DFT results

rhombohedral MgZnSeTe (R3m, No. 160), +1.6% isotropic strain within the (0001) plane | PBEsol | lowest zone-centre optic mode frequency (negative when imaginary): 47.89 1/cm
dolomite-type SrMgC$_2$O$_6$, -1% isotropic strain within the (0001) plane | PBEsol | lowest zone-centre optic mode frequency (negative when imaginary): 93.64 1/cm | mean high-frequency relative permittivity: 2.773 | direction-averaged n(0): 1.665 | linear birefringence (e-ray index minus o-ray index): -0.176
RuN2 (Pnnm), at 3 GPa | HSE06 | lowest zone-centre optic mode frequency (negative when imaginary): 155.9 1/cm
orthorhombic strontium carbonate (SrCO$_3$) (Imm2, No. 44) | MACE-MPA-0 (machine-learned potential) | lowest zone-centre optic mode frequency (negative when imaginary): 110.7 1/cm
A15 V$_3$Ir, +3% strain along [001], no Poisson relaxation | SevenNet-0 (machine-learned potential) | lowest zone-centre optic mode frequency (negative when imaginary): 92.16 1/cm
Nb2WMo (Pmmm) | LDA | lowest zone-centre optic mode frequency (negative when imaginary): 160.7 1/cm
tetragonal Au$_2$BrI (P4$_2$cm, No. 101) | MACE-MPA-0+D3(BJ) (machine-learned potential) | lowest zone-centre optic mode frequency (negative when imaginary): 13.85 1/cm
K2MgGeSe4 (I-42m) | PBEsol | lowest zone-centre optic mode frequency (negative when imaginary): 77.83 1/cm | mean high-frequency relative permittivity: 5.481 | direction-averaged n(0): 2.341 | linear birefringence (e-ray index minus o-ray index): 0.189
tetragonal ZrPt$_2$Zn (P4/mmm, No. 123) | SevenNet-0 (machine-learned potential) | lowest zone-centre optic mode frequency (negative when imaginary): 22.64 1/cm
tetragonal NbIr$_2$Ga (I4/mmm, No. 139) | MACE-MPA-0 (machine-learned potential) | lowest zone-centre optic mode frequency (negative when imaginary): 84.89 1/cm
tetragonal MgCdSi$_2$P$_4$ (I-4, No. 82), +1.2% isotropic strain within the (001) plane | HSE06 | lowest zone-centre optic mode frequency (negative when imaginary): 93.30 1/cm
Lu2Hf2O7 (C2/m), on the lattice of La2Hf2O7 | PBEsol | lowest zone-centre optic mode frequency (negative when imaginary): 78.30 1/cm
bismite (bismuth trioxide), +1.6% isotropic strain within the (001) plane | PBEsol | lowest zone-centre optic mode frequency (negative when imaginary): 40.33 1/cm | mean high-frequency relative permittivity: 6.730 | direction-averaged n(0): 2.594 [measured: unstrained Bi2O3 (α (bismite), P21/c): refractive index = 2.42 (at 589 nm)]
RbSrCaO6I (R3), at 2.5 GPa | PBEsol | lowest zone-centre optic mode frequency (negative when imaginary): 91.10 1/cm | mean high-frequency relative permittivity: 3.318 | direction-averaged n(0): 1.821 | linear birefringence (e-ray index minus o-ray index): 0.024
tetragonal Cu$_3$AuZn$_4$ (P4/mmm, No. 123) | PBEsol | lowest zone-centre optic mode frequency (negative when imaginary): 63.64 1/cm
trigonal HfWC (P31m, No. 157) | PBEsol | lowest zone-centre optic mode frequency (negative when imaginary): 103.5 1/cm | 300 K lattice-scattering resistivity in the basal plane: 63.78 uOhm cm | c-axis electron-phonon resistivity at 300 K: 79.08 uOhm cm | electron-phonon coupling parameter: 0.358 | mean free path of electrons at 300 K: 4.211 nm